Simulation summary

amorphous InZnO_x (In/Zn = 2/1), In atom (bonded to 5 O; 3.47 Å from the defect) at an O vacancy holding one H (charge +1; as H on metal; the missing O was bonded to 3 In; nearest metals In at 2.0 Å, In at 2.3 Å, In at 3.4 Å, In at 3.6 Å and In at 3.8 Å)
functional: r²SCAN
remark: not checked against measurements; a learned potential made the glass; without the cell's charged background, about 0.2 eV higher per unit of positive charge; with the core hole its sign may differ
initial-state In 1s binding-energy shift (relative to its element's mean in the defect-free film): 0.16 eV
initial-state In 1s binding-energy shift (relative to the same atom without the defect): -0.01 eV

amorphous In-Ga-Zn-O (In:Ga:Zn = 1:3:6), In atom (neighbours O at 2.10, 2.20, 2.25 and 2.27 Å; H at 1.78 Å; nearest metal Zn at 2.95 Å; 1.78 Å from the defect) at an O vacancy holding one H (charge -1; as H on metal; the missing O was bonded to 1 In, 1 Ga and 2 Zn; nearest metals Zn at 1.5 Å, Ga at 1.7 Å, Zn at 2.0 Å, In at 2.6 Å and Ga at 3.5 Å)
functional: HSE06 on r²SCAN geometries
remark: such values missed their lab check, which had only other elements; a learned potential made the glass; metals trap two of the electrons, and in HSE06 such forms are almost never as stable as charge +1
quadrupole coupling C_Q of ¹¹⁵In: -365 MHz
field-gradient asymmetry η: 0.46